First-principles data

Q: What does transition-state theory on PBEsol with r2SCAN+rVV10's prefactor give for a single zinc adatom at the B-type step edge, with its triangular microfacet, on silver (111) (remark: the same calculation in r2SCAN+rVV10 missed its lab check on barriers; the prefactor is assumed, and may be tenfold off; only a scale, as the barrier is under 3 kT)?
A: The exchange rate per path for step descent at 400 °C is 1.6e+11 s⁻¹.

Task: estimate the harmonic transition-state theory on optB88-vdW//rev-vdW-DF2 result for the dissociation of adsorbed Al(CH$_{3}$CH(CH$_{2}$)CH$_{3}$)(Cp) into adsorbed Al(CH$_{3}$CH(CH$_{2}$)CH$_{3}$) and adsorbed Cp on the Al/Rh-terminated RhAl(110) surface (remark: the same calculation in rev-vdW-DF2 missed its lab check on barriers; an adsorbate's ring lies on the surface, and has nearly left its metal).
Answer: log10(k$_{1}$/s⁻¹), forward step, T = 200 °C 11.3, log10(k$_{1}$/s⁻¹), forward step, T = 300 °C 11.7 and log10(k$_{1}$/s⁻¹), forward step, T = 400 °C 12.0

Task: estimate the r²SCAN result for an O atom (bonded to 1 In and 2 Ga; 3.24 Å from the defect) at interstitial H (charge +1; as a hydroxyl; nearest metals Ga at 2.6 Å, In at 2.7 Å, In at 2.7 Å, Ga at 3.0 Å and Zn at 3.4 Å) in InGaZnO$_{4}$ with an amorphous structure (remark: such values missed their lab check; a learned potential made the glass; includes a lasting rearrangement of the glass).
Answer: C_Q(¹⁷O) 5.92 MHz and asymmetry parameter of the nuclear quadrupole interaction 0.46

Q: What does r2SCAN on r2SCAN+rVV10 geometries give for a C atom (bonded to 3 H and C; one of 6 alike) of intact adsorbed SiH2(NHtBu)2 on bare Mo(110) slab (0.65 nm⁻² coverage) (remark: at best metastable, as a reacted form is lower)?
A: The ground-state Bader charge of C is 0.02 e, the Bader charge of C with the core hole (hole charge included) is -1.12 e, the increase in the adsorbate's Bader electron population with the core hole (an overestimate of the charge transfer) is 0.48 and the CLS_max − CLS_min for C 1s over like atoms (initial state) is 0.22 eV.

Q: What does harmonic transition-state theory on RPBE//rev-vdW-DF2 give for the reaction Al(CH3CH(CH2)CH3)* + H* → Al* + CH3CH(CH3)CH3* on Al/Cu-terminated θ-CuAl2(101)?
A: The 200 °C forward rate constant per site at unit coverages, log10(k/s⁻¹) is -4.4, the 300 °C forward rate constant per site at unit coverages, log10(k/s⁻¹) is -1.4, the 400 °C forward rate constant per site at unit coverages, log10(k/s⁻¹) is 0.7 and the base-10 logarithm of the per-site reverse rate constant in s⁻¹ at 300 °C and unit coverages is -2.8.

Task: estimate the r²SCAN result for an O atom (bonded to 4 Zn; 3.83 Å from the defect) at interstitial H (charge -1; as H on metal; nearest metals Zn at 1.6 Å, Zn at 1.6 Å, Ga at 3.0 Å, Zn at 3.5 Å and Zn at 3.6 Å) in amorphous GaZnO_x (Ga/Zn = 1/2) (remark: such values missed their lab check; a learned potential made the glass; usually not the lowest form at this charge; includes a lasting rearrangement of the glass).
Answer: C_Q(¹⁷O) 1.05 MHz and asymmetry parameter of the nuclear quadrupole interaction 0.88

Q: What does HSE06-D3(BJ)//r2SCAN+rVV10 give for the etch step (*Si)(*SiH)2Si• + CF3I(g) → (*Si)(*SiH)2SiI + CF3(g) (the dangling bond taking I from CF3I) on H-covered Si(110) with one adatom bound to each topmost Si (1.25 nm² surface cell) (remark: its k-points omit Γ, so the gap may be too wide; the saddle may be that of another motion)?
A: The calculated energy gap E$_{g}$ of the thin slab with its surface states at the transition state is 1.52 eV.

Task: estimate the HISS result for B on Si's site next to Si on N's site in β-Si3N4 (P63/m) (on the N site with 3 Si neighbours at a mean 1.73 Å, net spin 0 μB at charge 0 and 1 μB at charge -1) (remark: the same atoms are lower as another defect; one charge is never the lowest (negative U)).
Answer: ΔQ in the one-dimensional configuration coordinate diagram (0/-1) 3.05 amu^½ Å and maximum atomic displacement between charge states 0 and -1 0.45 Å

Q: What does PBEsol give for the B$_{\mathrm{In}}$ defect in indium nitride (InN) (+1 charge state, spin 1/2, B relaxed off-center) (remark: from a small supercell, whose images affect the defect strongly; the host's gap nearly or wholly closes in this functional; sensitive to a small gap between the defect's levels)?
A: The B–N stretching force constant for the 3 nearest N atoms among the neighbors of B and of its initial site is 9.0 eV/Å² and the k$_{stretch}$(B–N) for the 4th closest N to B among those adjacent to it or to its initial site is -0.7 eV/Å².

Q: What does HSE06 on r2SCAN geometries give for an Ti atom inserted into amorphous Si$_{4}$O$_{5}$N$_{2}$ (q = 0, mean over supercells) (remark: not checked against measurements; a learned potential made the glass; an electronic state is unsure)?
A: The activation barrier for moving 10 Å from the ground-state site is 3.00 eV.

Q: What does DD-PBE0 on HSE06 geometries give for the Ir$_{\mathrm{Ge}}$ defect in rutile germanium dioxide (charge +1, spin 1, about D2h symmetry, nucleus: O with 3 Ge at 1.88 to 1.92 Å, 3.46 Å from the atom with the most spin, mean of 4 alike)?
A: The isotropic hyperfine interaction with the oxygen-17 nucleus is -1.85 MHz, the electron–nuclear dipolar coupling constant T for ¹⁷O (A∥ = A$_{iso}$ + 2T) is -0.47 MHz, the nuclear quadrupole coupling constant of ¹⁷O is 8.06 MHz and the spin density integrated over the atom's Voronoi cell is 0.004 electrons.

Q: What does DD-PBE0 on HSE06 geometries give for the N$_{\mathrm{i}}$–N$_{\mathrm{i}}$ complex in aluminum nitride (AlN) (charge +1, spin 1/2, about C1 symmetry, nucleus: Al with 4 N at 1.87 to 1.88 Å, 2.66 Å from the atom with the most spin)?
A: The ²⁷Al C$_{Q}$ is 5.07 MHz and the spin density integrated over the atom's Voronoi cell is 0.006 electrons.

Q: What does PBEsol give for zinc blende AlN co-doped with 25% Be and 25% Ti on the cation sites (zero external stress, random alloy modelled by one Al$_{24}$Be$_{12}$Ti$_{12}$N$_{48}$ SQS) (remark: not checked against measurements)?
A: The unit-cell parameter a is 4.338 Å.

Task: estimate the ωB97X-D3(BJ) result for the product complex of the gas-phase abstraction Ru(cod)(CO)3 + O → Ru(cyclo[CH2CH2CHCHCH2CHCHCH])(CO)3 + OH (triplet; cod: 1,5-cyclooctadiene).
Answer: relative entropy at 298 K and 1 bar (vs. separated reactants) -91.3 J/(mol K), length of the extra ruthenium-oxygen bond connecting the two reaction partners 2.03 Å, Mayer bond order for the additional inter-reactant Ru-O bond 0.79, total Hirshfeld charge of the reactant 1 fragment 0.44 e and net spin population on the first reactant fragment 1.95

Q: What does r²SCAN give for Be on B's site next to interstitial H in cubic BAs (F-43m) (charge 0, Cs symmetry, local vibrational mode: the highest of 5, mainly a stretch of Be-H)?
A: The change in harmonic wavenumber upon deuteration at the defect's H site is -497.5 cm^-1 and the harmonic frequency ratio r = ω(H)/ω(D) for deuterium substitution of the defect's hydrogen is 1.363.

Q: What does HSE06-D3(BJ)//r2SCAN+rVV10 give for the etch step (*N)(*O)2SiF + HF(g) + NH3(g) → (*N)(*O)SiF2 + *OH + NH3(g) (HF breaking the Si-O back bond, with NH3 as the proton's relay) on amorphous Si2N2O with 1.7 NH2, 3.4 OH and 3.4 NH per nm² (at the Si that starts bonded to F at 1.59, O at 1.62, O at 1.62 and N at 1.70 Å, whose 1.62 Å bond breaks, 1.18 nm² cell) (remark: r2SCAN+rVV10 missed its lab check on barriers; a higher saddle may lie on the way; its edge-sharing tetrahedra may be unusually reactive; one patch of a glass that a learned potential made; one site of one small amorphous model; the saddle covers only a later part of the step; the saddle covers only part of the step; the surface is metastable, as it has a lower form)?
A: The reverse barrier from the adsorbed products is 0.34 eV.

Q: What does rev-vdW-DF2 give for the reaction Ni(CH2CHCH2)(Cp)* → Ni(CH2CHCH)(Cp)* + H* on Al-terminated Ni2Al3(10-11) (remark: this method puts whole depositions too far uphill)?
A: The reaction energy for separately adsorbed reactants and products is -2.32 eV.

Q: What does r2SCAN-D4/SMD//B3LYP-D4 give for NH$_{3}$-assisted hydrolysis of the Al–N bond in the AlN cluster model Al(OH)$_{2}$(H$_{2}$O)-NHAl(OH)$_{2}$(H$_{2}$O) in aqueous solution (with 3 extra water molecules treated explicitly, 1 mol L⁻¹ etchant, via hydrolysis) (remark: this method missed its lab check; includes the metal's uptake of water; the metal may hold too few waters; forms with a further bridge, which can be much lower, were left out)?
A: The relative Gibbs free energy of the Al–N cleavage TS at 25 °C (separated reactants = 0) is 11.2 kJ mol⁻¹ and the ΔG of the product complex vs. separated reactants (25 °C) is -83.2 kJ mol⁻¹.

Q: What does r²SCAN give for an O atom (bonded to 2 In, 1 Ga and 1 Zn; 2.67 Å from the defect) at an O vacancy holding two H (charge 0; as two H on metals; the missing O was bonded to 1 In, 1 Ga and 2 Zn; nearest metals Ga at 1.6 Å, Zn at 1.9 Å, In at 2.5 Å, Zn at 2.7 Å and Zn at 3.4 Å) in amorphous 4:2:3 indium-gallium-zinc oxide (remark: such values missed their lab check; a learned potential made the glass)?
A: The C_Q(¹⁷O) is -2.34 MHz and the asymmetry parameter of the nuclear quadrupole interaction is 0.59.

Task: estimate the binary-encounter-Bethe (BEB) theory on G0W0 levels//ωB97X-D3(BJ) result for gaseous NMe (name: methylnitrogen) (remark: not checked against measurements).
Answer: electron-impact TICS at 100 eV 4.74 Å², electron-impact TICS at 200 eV 3.84 Å², electron-impact TICS at 500 eV 2.29 Å² and electron-impact TICS at 1000 eV 1.40 Å²

Q: What does harmonic transition-state theory on optB88-vdW//rev-vdW-DF2 give for the reaction Al(iPr-amd)I* → AlI* + iPr-amd* on Al-terminated NiAl(100) (iPr-amd: N,N'-diisopropylacetamidinate) (remark: the same calculation in rev-vdW-DF2 missed its lab check on barriers; DFT didn't follow the whole path)?
A: The log10(k$_{1}$/s⁻¹), forward step, T = 200 °C is 2.9, the log10(k$_{1}$/s⁻¹), forward step, T = 300 °C is 4.7, the log10(k$_{1}$/s⁻¹), forward step, T = 400 °C is 5.9 and the base-10 logarithm of the per-site reverse rate constant in s⁻¹ at 300 °C and unit coverages is 0.2.

Task: estimate the r²SCAN result for polar orthorhombic (Pca21) Hf$_{0.75}$Zr$_{0.25}$O$_{2}$ with Sc on 12.5% of the cation sites and compensating vacancies on 3.12% of the O sites (zero stress, single Hf$_{21}$Zr$_{7}$Sc$_{4}$O$_{62}$ SQS, lowest-energy unconstrained switching path found, 32 f.u. reversed) (remark: not checked against measurements).
Answer: polarization reversal barrier 25.2 meV per formula unit

Q: What does r2SCAN+rVV10 give for a shorted capacitor of wurtzite Al0.67Sc0.33N (0001) on Pt(111) and under Ti(0001) (8 cation planes thick, ordered alloy with zigzag chains of the rarer cation, fcc Pt and hcp Ti strained to fit the film, single domain, polarized toward the top interface, at the interface that the polarization points away from) (remark: not checked against measurements; an electrode reconstructed; an interface reacted)?
A: The N$_{contacts}$/A for Al(film)–Pt(electrode) is 21.7 per nm², the minimum distance between Al in the film and Pt in the electrode is 3.00 Å and the avg. contact length, film Al to electrode Pt is 3.04 Å.

Q: What does PBEsol ΔSCF on r2SCAN geometries give for the Hf$_{\mathrm{Al}}$–V$_{\mathrm{O}}$ complex in rhombohedral perovskite lanthanum aluminate (charge +1, atom: O with 1 Al at 1.86 Å, 1 Hf at 2.01 Å and 4 La at 2.59 to 2.93 Å, 2.0 Å from the defect) (remark: such values missed their lab check)?
A: The O 1s core-level shift relative to the perfect crystal is 0.43 eV.

Task: estimate the r2SCAN on HSE06 geometries result for the Ir$_{\mathrm{Si}}$ defect in zinc-blende Si$_{0.5}$Ge$_{0.5}$ (an ordered alloy, charge 0, spin 1/2, about C3v symmetry, nucleus: Si with 4 Ge at 2.40 Å, 7.78 Å from the atom with the most spin, mean of 3 alike).
Answer: spin density integrated over the atom's Voronoi cell 0.011 electrons

Task: estimate the PBEsol ΔSCF on r2SCAN+rVV10 geometries result for a surface Zn atom (bonded to 3 S, and to O of the adsorbate; 2.2 Å below the adsorbate-free surface's top heavy atom) beside reacted O3 (split into HO2 (with H from the slab, on S) and HOS (with SH from the slab, on Zn)) on zinc-blende ZnS(110) at one H$_{2}$S per top Zn, of which 1/3 have split into SH and H (0.82 nm⁻² coverage) (remark: its lab check passed, but had no case like this; the surface is metastable, as it has a lower form; other products may be lower).
Answer: zinc 2p3/2 core-electron binding energy shift (ΔCEBE) from the same level in the substrate 0.36 eV

Task: estimate the harmonic transition-state theory on rev-vdW-DF2 result for the decomposition of SiH$_{4}$* to SiH$_{3}$* + H* over silicon-terminated TaSi$_{2}$(10-12) with preadsorbed bromine (7.9 atoms/nm²) (surface cell area 1.53 nm²) (remark: this method missed its lab check on clean surfaces' barriers; the surface itself rearranges; it may split as it lands; the layer has a lower arrangement that the search missed; the layer rearranges into a higher form than its reference, and a lower one may exist; may include a further rebuilding of the surface; getting through the layer probably has a higher barrier).
Answer: log10(k$_{1}$/s⁻¹), forward step, T = 200 °C -1.8, log10(k$_{1}$/s⁻¹), forward step, T = 300 °C 0.2 and log10(k$_{1}$/s⁻¹), forward step, T = 400 °C 1.6

Task: estimate the harmonic transition-state theory on r2SCAN+rVV10//rev-vdW-DF2 result for the reaction Al(MeCp)Cl2* → AlCl2* + (MeCp)* on Al-terminated D023-ZrAl3(110) (remark: the same calculation in rev-vdW-DF2 missed its lab check on barriers).
Answer: log10(k$_{1}$/s⁻¹), forward step, T = 200 °C 8.2, log10(k$_{1}$/s⁻¹), forward step, T = 300 °C 9.0, log10(k$_{1}$/s⁻¹), forward step, T = 400 °C 9.6, base-10 logarithm of the per-site reverse rate constant in s⁻¹ at 300 °C and unit coverages 9.4 and base-10 logarithm of the reactive sticking coefficient at 300 °C 0.0

Q: What does r²SCAN give for a Ga atom (bonded to 4 O; 3.52 Å from the defect) at interstitial H (charge +1; as a hydroxyl; nearest metals Ga at 2.4 Å, In at 2.6 Å, In at 2.7 Å, In at 3.0 Å and Ga at 3.1 Å) in amorphous InGaO_x (In/Ga = 1/2) (remark: not checked against measurements; a learned potential made the glass; without the cell's charged background, about 0.2 eV higher per unit of positive charge; with the core hole its sign may differ)?
A: The initial-state chemical shift of the Ga 1s binding energy from its mean in the defect-free film is 0.57 eV and the initial-state Ga 1s core-level shift (CLS) from the same atom's binding energy in the pristine structure is 0.10 eV.

Q: What does RPBE ΔSCF on r2SCAN+rVV10 geometries give for a C atom (in C2H6Al; bonded to 3 H and Al; one of 2 alike) of the adsorbed product of the step AlMe3 → AlMe2* + Me* on bare TiN(100) (coverage 0.86 per nm²) (remark: its lab check passed, but had no case like this; the program warned about the relaxation's electronic state; the product may have lower forms)?
A: The C 1s core-level binding energy (CLBE, Fermi-level reference, aligned to one measured peak) is 284.20 eV.

Task: estimate the r2SCAN+rVV10 result for the Ga$_{\mathrm{Bi}}$ defect in rhombohedral bismuth selenide.
Answer: Q$_{Bader}$(Ga), q = 0 1.07 e

Task: estimate the r²SCAN result for a Ga atom (bonded to 4 O; 3.21 Å from the defect) at an O vacancy with one H 2.6 Å away (charge -1; as H on metal; the missing O was bonded to 4 Ga; the metals nearest to the vacant site are Ga at 1.5 Å, Ga at 1.8 Å, Ga at 2.3 Å, Ga at 2.3 Å and Ga at 3.3 Å) in Ga$_{2}$O$_{3}$ with an amorphous structure (remark: such values missed their lab check; a learned potential made the glass; metals trap two of the electrons).
Answer: C_Q (e²qQ/h) of ⁷¹Ga -8.1 MHz and asymmetry parameter of the nuclear quadrupole interaction 0.23